First-principles data

When the band of the skeletal bend at N bonded to two C and two Ru (mixed with the antisymmetric Ru-N stretch of N bonded to two C and two Ru; one mode per cell) at the reacting site after the step Hf(NMe2)4 → Hf(NMe2)3* + NMe2* on bare Ru(0001) (1.0 nm² cell) is calculated with PBEsol (remark: such values missed their lab check in r2SCAN+rVV10; the product may have lower forms), the harmonic wavenumber is 403 1/cm.
We ran scalar-relativistic r2SCAN on the B + Hg system (two neutral atoms in free space) (ΔE = E_pair − ΣE_atom, lowest electronic state identified) (remark: not checked against measurements) and found that its V(r = 1.8 Å) is 0.493 eV, its V(r = 2 Å) is -0.309 eV and its V(r = 2.2 Å) is -0.526 eV.
When a regular Si-O bond near the interface of nitrided SiO2 on 4H-SiC(11-20) (0.7 Å into the amorphous SiO2 from interface 1, total charge 0, reaction: Si-O + HF → Si-F + H-O) is calculated with HISS (remark: one path at one site in one model; an end point may not be fully relaxed; not checked against measurements), the Ea (forward) is 1.18 eV.
When a Ga atom (bonded to 4 O at 1.85 Å) in amorphous InGaO_x (In/Ga = 1/5) (sample 2, generated by quenching, no defect introduced) is calculated with HSE06 on r2SCAN geometries (remark: such values missed their lab check; a learned potential made the glass), the C_Q(⁷¹Ga) is 17.4 MHz.